aluminum (100) (clean starting surface, added fluorine coverage 0.8 nm⁻²), recoil ejection of AlF from the surface, kick along the outward normal to the group AlF as a whole with ligands that it shared with its neighbours, which has 8 Al-Al and 1 F-Al bonds to the surface and whose Al lies 1.16 Å below the highest atom, 1.27 nm² cell at 0 K by r2SCAN => mean length of its Al-Al bonds to the surface before the kick 2.86 Å, length of the F-Al bond anchoring it to the surface prior to recoil 1.86 Å, Al-F interatomic distance within the group, before the kick 1.87 Å, pre-recoil total Bader charge of the fragment -0.43 e, initial Bader charge of the Al recoil atom 0.55 e, average Bader charge on the bonded Al neighbours prior to recoil 0.06 e